{"compound": "Nb3Sc11O24", "space_group": "P1, #1", "method": "r²SCAN", "G [GPa]": 81, "E-modulus [GPa]": 212}